Simulation summary

formula	theory	remark	result
Ag$_{2}$F(10-10) grown on tetragonal GeO$_{2}$(100)	r²SCAN+rVV10	-	shortest distance across 1.82 Å; interface dipole -1.02 eV
YP(100) on InAs(100)	r²SCAN+rVV10 with HSE06 band edges	this method failed a lab check: a barrier's change between two metals on one substrate	electron barrier 0.0732 eV; hole barrier 0.218 eV